At the r2SCAN with HSE06 band edges level, Cd2SeTe (001) contacted by ErAs (remark: this method failed a lab check: a barrier's change between two contacts on one III–V crystal; this method failed a lab check: a barrier's change between two nitrides or other such compounds on Si or Ge; 4f levels left out) shows an electron barrier of 0.210 eV and a hole barrier of 0.886 eV.
At the r²SCAN level, titanium phosphide (Ti3P) (space group P42/n) shows a density of 4.72 g/cm³, an energy above competing phases of -53 meV/atom, a cohesive energy of 5.29 eV/atom and a states at Fermi level of 0.61 per eV per atom. Experiment gives it a density of 4.64 g/cm³ (X-ray).